Calculated properties

CaGaRhY(010) [Amm2, no. 38], 4.0 Å slab by HSE12s => average DOS within approximately ±0.2 eV of the Fermi level 0.643 states/eV per atom
MnRu5Al4 [P4/mmm], (110) surface, 6.3 Å film by DFT (LDA) => average DOS within approximately ±0.2 eV of the Fermi level 1.093 states/eV per atom, spin polarisation of the electronic states near the Fermi level 7.24 %, maximum local spin moment 2.818 μB
AsBaSb(11-20) [P3m1, no. 156], 12.0 Å slab by MVS => average DOS within approximately ±0.2 eV of the Fermi level 0.287 states/eV per atom
FeNaP [P4/nmm, no. 129] by WC => average DOS within approximately ±0.2 eV of the Fermi level 0.409 states/eV per atom
Ba3PtSr2, (100) slab, ~9 Å thick, indexed on the ordered crystal's axes, outermost Ba replaced by Ca by DFT (r2SCAN) => average DOS within approximately ±0.2 eV of the Fermi level 0.882 states/eV per atom
NiPd5 [P4/mmm, no. 123] by PBEsol+SOC => average DOS within approximately ±0.2 eV of the Fermi level 1.772 states/eV per atom, maximum local spin moment 0.880 μB, largest magnitude of the atomic orbital moment μL 0.081 μB
PtSbSe(11-20) [P3m1, no. 156], 7.8 Å slab by DFT (r2SCAN) => average DOS within approximately ±0.2 eV of the Fermi level 0.277 states/eV per atom
Sc3RuCo2Sn3 [P-62m] by vdW-DF2 => average DOS within approximately ±0.2 eV of the Fermi level 0.688 states/eV per atom, spin polarisation of the electronic states near the Fermi level -5.32 %